| Compound | Space group | Case | experiment | Functional | Result |
|---|---|---|---|---|---|
| Na₆CTe | No. 187 | - | - | PET-OMat-S (machine-learned potential) | formation energy 0.17 eV per atom |
| MnRh₂Sn | No. 225 | in the MnRh₂Ge lattice | unstrained MnRh2Sn (L2_1, Fm-3m): saturation moment per atom = 0.775 μB | RPBE | magnetic moment 1.15 μB per atom |